[HSE06] MgZn6Ga2 (010) (space group Immm), 14.9 Å thick (remark: doubtful: it includes the strain energy of another functional's geometry): surface energy = 0.81 J/m2
[LDA] lead sulfide (11-20) (space group P63/mmc), 6.1 Å thick: surface energy = 0.74 J/m2